First-principles data

At the DD-RSH-CAM level, Pd on Si's site in α-quartz SiO2 [P3221] shows a displacement of Pd from the lattice site in charge state -4 of 1.31 Å.